DFT results

AlGaSe5 [I-4] was studied in DFT-LDA, where its transverse wave speed c_T in a polycrystalline solid equals 2.255 km/s and its Θ_D (elastic) equals 258.8 K.

CsNO2 [C2] was studied in GGA-PBEsol, where its transverse wave speed c_T in a polycrystalline solid equals 1.053 km/s and its Θ_D (elastic) equals 122.3 K.

Within SevenNet-0 (machine-learned potential), orthorhombic Fe6Co2NiSi3 [Imm2, #44] is found to have a transverse wave speed c_T in a polycrystalline solid of 2.374 km/s and a Θ_D (elastic) of 358.9 K.

Within GGA-PBEsol, monoclinic ordered Ta0.25Nb0.75As [C2, #5] is found to have a transverse wave speed c_T in a polycrystalline solid of 3.279 km/s and a Θ_D (elastic) of 421.5 K.

Fe2Co2Ni3Pt [Fmmm] was studied in EAM (force field), where its transverse wave speed c_T in a polycrystalline solid equals 2.313 km/s and its Θ_D (elastic) equals 344.4 K.

tetragonal CuAgHgSnS4 [I-4, #82] was studied in GGA-PBEsol, where its transverse wave speed c_T in a polycrystalline solid equals 1.847 km/s and its Θ_D (elastic) equals 220.2 K.

Ge3Si7 [I-4m2] was studied in GGA-PBEsol, where its transverse wave speed c_T in a polycrystalline solid equals 4.192 km/s and its Θ_D (elastic) equals 502.3 K.

monoclinic ordered Mg0.25Cd0.5Hg0.25Te [Pm, #6] was studied in GGA-PBEsol, where its transverse wave speed c_T in a polycrystalline solid equals 1.511 km/s and its Θ_D (elastic) equals 156.1 K.

Within MACE-MPA-0 (machine-learned potential), orthorhombic Ti3VRh2Pt2 [Fmmm, #69] (remark: not the ground state) is found to have a transverse wave speed c_T in a polycrystalline solid of 2.512 km/s and a Θ_D (elastic) of 340.6 K.

Within r²SCAN, rhombohedral ordered In0.125Ga0.375Al0.5P [R3m, #160] is found to have a transverse wave speed c_T in a polycrystalline solid of 3.881 km/s and a Θ_D (elastic) of 464.9 K.

Within GGA-PBEsol, monoclinic ordered LiInS0.5Te1.5 [C2, #5] is found to have a transverse wave speed c_T in a polycrystalline solid of 1.616 km/s and a Θ_D (elastic) of 174.2 K.

tetragonal LuMgTi4Co6 [I4/mmm, #139] was studied in GGA-PBEsol, where its transverse wave speed c_T in a polycrystalline solid equals 2.685 km/s and its Θ_D (elastic) equals 377.4 K.